| formula | symmetry | method | remark | heat of formation [eV per atom] |
|---|---|---|---|---|
| Mg3HgTe4 | Cmmm | LDA | doubtful: it includes the strain energy of another functional's geometry | -0.62 |
| orthorhombic Pt2CuAl | No. 47 | LDA | - | -0.73 |
| BaCa2S3 | P-3m1 | HSE | doubtful: it includes the strain energy of another functional's geometry | -2.26 |
| monoclinic NaSnH | No. 11 | GGA-PBEsol | - | -0.13 |